First-principles data

We ran PBE+D3(BJ) on ordered W$_{0.5}$Mo$_{0.5}$Se$_{2}$ in P$\bar{6}$m2 (-2.25% [0001] uniaxial strain, lateral dimensions fixed) and found that its energy relative to the unstrained cell is 2.607 meV/atom and its uniaxial stress, positive in tension is -1.862 GPa. We ran GGA-PBE on Na$_{2}$O$_{6}$SbTa in R$\bar{3}$ and found that its computed smallest direct gap is 2.897 eV. We ran GGA-PBE on ordered Cd$_{0.5}$Zn$_{0.5}$S$_{0.75}$Se$_{0.25}$ in P3m1 (fixed Mg$_{2}$Zn$_{2}$S$_{3}$Se cell) and found that its mean electron effective mass is 0.14 electron masses. We ran GGA-PBE on ordered Ta$_{0.25}$Nb$_{0.75}$As$_{0.5}$Sb$_{0.5}$ in Cm and found that its density is 9.073 g/cm³, its mean distance to the nearest neighbour is 2.671 Å, its lattice constant a is 12.48 Å, its lattice constant b is 3.588 Å, its lattice constant c is 7.270 Å and its β of the conventional cell is 106.5 °. We ran r²SCAN on BaMoS4 in I41/a (-2% uniaxial strain along [001]) and found that its mean transverse strain is 0.693 %. We ran LDA on ordered Hf$_{0.25}$Zr$_{0.75}$S$_{2}$ in P$\bar{4}$3m and found that its lowest optical phonon at the zone centre (negative if imaginary) is 19.86 cm⁻¹. We ran GGA-PBE on GeO$_{4}$Zr in P$\bar{4}$m2 and found that its formation energy is -2.23 eV per atom. We ran PET-MAD-S 1.6 (machine-learned potential) on Hg$_{3}$Pt$_{2}$Sn in R3m and found that its bulk modulus is 91 GPa. We ran GGA-PBE on CaAl2 in Fd-3m (on the lattice of CaIr2) and found that its mean distance to the nearest neighbour is 2.835 Å and its mean distance from the Al site to its 6 nearest neighbours is 2.681 Å. When ordered Ba$_{0.5}$Ca$_{0.5}$Hf$_{0.5}$Ti$_{0.5}$O$_{3}$ in F$\bar{4}$3m is calculated with r²SCAN, the formation energy is -3.46 eV per atom. When cubic Laves phase erbium dialuminide is calculated with r²SCAN, the bulk modulus is 83 GPa. When Co$_{8}$MnNi in P3m1 is calculated with PET-OMat-S (machine-learned potential), the lowest optical phonon at the zone centre (negative if imaginary) is 48.19 cm⁻¹. When Mn$_{2}$S$_{4}$Zn in Fd$\bar{3}$m is calculated with GGA-PBE (remark: doubtful), the volume is 18.9 Å³ per atom. When LaSnAlTiO6 in F-43m (+2% uniaxial strain along [111], other dimensions held) is calculated with SCAN, the computed band gap is 1.86 eV. When ordered GeS$_{1.5}$Te$_{0.5}$ in R$\bar{3}$m is calculated with GGA-PBEsol, the formation energy is -0.14 eV per atom. We ran GGA-PBE on Br$_{2}$Li$_{4}$SrTe$_{2}$ in P4/mmm (fixed Li$_{4}$SrSe$_{2}$Br$_{2}$ cell) and found that its mean distance to the nearest neighbour is 2.688 Å and its mean distance from the Te site to its 4 nearest neighbours is 2.532 Å. When spinel cobalt orthosilicate (collinear AFM, moments changing sign from one (001) plane to the next) is calculated with GGA-PBEsol, the net magnetic moment is 0.00 μB per atom. When AlBC$_{2}$Na$_{2}$ in P$\bar{6}$m2 (pressurized to 2 GPa) is calculated with GGA-PBEsol, the lowest optical phonon at the zone centre (negative if imaginary) is 119.6 cm⁻¹. We ran GGA-PBEsol on LaLuTa2O8 in P2 and found that its hole mass (harmonic mean over directions) is 3.936 m_e. When an atomically thin sheet of silver bromide (fixed AgI cell) is calculated with HSE, the computed band gap is 3.10 eV. When ordered AlAs$_{0.75}$Sb$_{0.25}$ in Amm2 is calculated with PET-MAD-S 1.6+D3(BJ) (machine-learned potential), the shear modulus (Hill average) is 35.92 GPa, the Young's modulus (Hill average) is 90.76 GPa, the Poisson's ratio (Hill average) is 0.263, the Vickers hardness (empirical estimate) is 5.424 GPa, the longitudinal speed of sound in a polycrystal is 5.349 km/s and the transverse speed of sound in a polycrystal is 3.032 km/s. When Al$_{4}$NiPd in P4/mmm is calculated with LDA (remark: doubtful: it includes the strain energy of another functional's geometry), the formation energy is -0.45 eV per atom. We ran vdW-DF-C09 on ordered InSe$_{0.5}$S$_{0.5}$ in P$\bar{6}$m2 (biaxially strained by +2% in the (0001) plane) and found that its volume is 28.3 Å³ per atom. When Ge$_{3}$Si$_{2}$Sn in Cm (ordered Cm structure with 50% unlike-atom pairs) is calculated with r²SCAN (remark: doubtful: it includes the strain energy of another functional's geometry), the energy relative to the Cm order with 44% unlike pairs is -13.65 meV/atom.